At the ωB97M-V/SMD//B3LYP-D4 with no outer waters level, aqueous [Ba(OH)(H2O)7]⁺ (dodecahedral, singlet) shows a Wiberg index W_Ba–OH of 0.06 and a Ba–H₂O Wiberg bond order (highest value) of 0.04.